Simulation summary

a shorted capacitor of polar (Pca21) Hf0.5Zr0.5O2 (001) between RuAl(110) electrodes, 8 cation planes thick, ordered alloy, CsCl-type RuAl strained to fit the film, abrupt single-domain model, polarization counted from cubic fluorite, with 1/2 O removed and 1/2 F added for each outermost cation at its top interface, polarized away from the top interface, at the interface that the polarization points away from by r2SCAN+rVV10 (remark: not checked against measurements) → O(film)–Ru(electrode) contacts per unit interface area 5.0 per nm², length of the shortest contact between oxygen in the film and ruthenium in the electrode 2.05 Å, interatomic distance averaged over O(film)···Ru(electrode) contacts 2.27 Å, F(film)–Ru(electrode) contacts per unit interface area 1.3 per nm², length of the shortest contact between fluorine in the film and ruthenium in the electrode 2.35 Å, interatomic distance averaged over F(film)···Ru(electrode) contacts 2.35 Å
a shorted capacitor of polar (Pca21) Hf0.5Zr0.5O2 (111) between Ru(0001) electrodes, 6 cation planes thick, ordered alloy, hcp Ru strained to fit the film, abrupt single-domain model, polarization counted from cubic fluorite, with Hf in place of all the outermost cations at its top interface, polarized away from the top interface, at the interface that the polarization points away from by r2SCAN+rVV10 (remark: not checked against measurements) → O(film)–Ru(electrode) contacts per unit interface area 11.0 per nm², length of the shortest contact between oxygen in the film and ruthenium in the electrode 1.98 Å, interatomic distance averaged over O(film)···Ru(electrode) contacts 2.20 Å, Hf(film)–Ru(electrode) contacts per unit interface area 33.1 per nm², length of the shortest contact between hafnium in the film and ruthenium in the electrode 2.98 Å, interatomic distance averaged over Hf(film)···Ru(electrode) contacts 3.43 Å